{"formula": "RbCoF3", "sg": "P4/mmm", "case": "on the lattice of KCoF3", "xc": "optB86b-vdW", "net magnetization [Bohr magnetons per atom]": 0.00}
{"formula": "TiV2SSe5", "sg": "#156", "xc": "rev-vdW-DF2", "net magnetization [Bohr magnetons per atom]": 0.17}